Calculated properties

Crystal & Space group & System & Method & Workfunction [eV] \\
\hline
CaNi$_{4}$Sb$_{2}$ & P4$_{2}$/mnm, tetragonal & (100) surface, slab thickness = 11.3 Å & DFT-HSE06 & 4.01 \\